Calculated properties

When AgCu$_{2}$PS$_{4}$ (I-42m, #121) is calculated with LDA, the computed band gap is 1.34 eV.
When Hg$_{2}$MgS$_{4}$Zn (R3m, #160) is calculated with PBEsol, the computed band gap is 0.54 eV.
We ran HISS on Co$_{4}$Cu$_{3}$Ge$_{2}$ (P-3m1, #164) and found that its computed band gap is 0.00 eV.
When rhombohedral As1 Li2 Rb1 (R-3m, rhombohedral) (lattice fixed to that of RbLi2Sb) is calculated with sX-LDA, the computed band gap is 0.66 eV.
We ran HSE06 on LaSi$_{2}$Sr (Pmc2$_{1}$, #26) and found that its computed band gap is 0.00 eV.
We ran HSE06 on Al$_{2}$Ga$_{3}$N$_{2}$P$_{3}$ (I-4m2, #119) and found that its computed band gap is 0.78 eV.
When CuHg$_{2}$InS$_{4}$ (Cm, #8) is calculated with HISS, the computed band gap is 1.22 eV.
When Al$_{2}$BaO$_{9}$Sr$_{2}$Zr (P-3m1, #164) (+1% (0001) biaxial strain) is calculated with HSE06, the computed band gap is 0.00 eV.
We ran HSE12 on CV2 (P-3m1) (+2% uniaxial strain along [0001]) and found that its computed band gap is 0.00 eV. Measurements on unstrained VC0.5 (alloy, orthorhombic, Pbcn) find a band gap of 0 eV (a metal, no gap).
When Hf$_{2}$O$_{8}$SiZr (I-42m, #121) (using the Hf$_{2}$ZrGeO$_{8}$ cell parameters) is calculated with HISS, the computed band gap is 6.72 eV.
When CLaSSc (R3m, #160) is calculated with r2SCAN, the computed band gap is 0.47 eV.
We ran HSE06 on GaIn$_{2}$N$_{4}$Y (P-42m, #111) (using the YScIn$_{2}$N$_{4}$ cell parameters) and found that its computed band gap is 1.51 eV.
When Br$_{6}$Na$_{2}$SnSr (R3, #146) is calculated with revM11, the computed band gap is 8.65 eV.
When N$_{4}$Zr$_{3}$ (R-3m, #166) is calculated with HSE06, the computed band gap is 1.91 eV. Experiment gives N4Zr3 (cubic Th3P4 type, I-43d) a band gap of 1.6 eV (direct; spectroscopy combined with theory, soft X-ray spectroscopy).
We ran mBEEF on Rb2SrO2 (P-3m1) and found that its computed band gap is 0.23 eV.
We ran HSE06 on Bi$_{2}$LaY (R-3m, #166) (+0.5% (10-10) biaxial strain) and found that its computed band gap is 0.00 eV.
We ran PBEsol on HfN$_{4}$Zr$_{2}$ (Cm, #8) and found that its computed band gap is 0.83 eV.
We ran GW (G₀W₀@r²SCAN) on Cd$_{5}$MgS$_{2}$Te$_{4}$ (P3m1, #156) (at 6 GPa) and found that its computed band gap is 1.26 eV.
When HgMgSe$_{4}$Zn$_{2}$ (I-42m, #121) is calculated with HSE06, the computed band gap is 1.91 eV.
We ran HSE06 on HfS$_{4}$Sr$_{2}$ (Pbam, #55) (under uniaxial strain of +1% in the [010] direction, other dimensions fixed) and found that its computed band gap is 2.47 eV.
We ran r2SCAN on chalcostibite CuS$_{2}$Sb ((001)-plane biaxial strain: -2.4%, cell clamped out of plane) and found that its computed band gap is 1.02 eV. Experimentally, CuS2Sb (Pnma) has an optical gap of 1.5 eV (surface oxidised to antimony oxide, optical measurements).
We ran rev-vdW-DF2 on GeHf$_{4}$S$_{4}$Si$_{3}$ (I-42m, #121) and found that its computed band gap is 0.00 eV.
When Al$_{2}$Ga$_{3}$P$_{2}$Sb$_{3}$ (R3m, #160) (shear strain of +4.5% between the [11-20] and [1-100] directions) is calculated with LDA, the computed band gap is 0.00 eV.
We ran PBEsol on Mg$_{3}$Se$_{2}$Te$_{2}$Zn (C2, #5) and found that its computed band gap is 1.95 eV.